Calculated properties

## N1 Nb1 O2 Pb1 (No. 123), at p = 12 GPa
r²SCAN results
calculated smallest direct gap: 0.287 eV

## Cd1 F6 Pt1 (No. 163)
GGA-PBEsol results
calculated smallest direct gap: 2.171 eV

## fergusonite lutetium tantalate (No. 15)
r²SCAN results
calculated smallest direct gap: 4.682 eV

## Ca2Zn2S3Se (P3m1)
HSE03 results
calculated smallest direct gap: 2.356 eV

## stannous oxide (No. 31), applied [001]–[010] shear of +5.4%
rev-vdW-DF2 results
calculated smallest direct gap: 2.050 eV
experiment: unstrained SnO (P4/nmm): smallest direct gap = 2.5 eV

## C<sub>28</sub>H<sub>16</sub>N<sub>2</sub> (No. 15), at p = 1.5 GPa
LDA results
calculated smallest direct gap: 1.549 eV

## Sn2SeTe, sheet, +2% biaxial strain in its plane
r²SCAN results
calculated smallest direct gap: 1.298 eV

## iron trigallide (No. 136)
ωB97X results
calculated smallest direct gap: 5.484 eV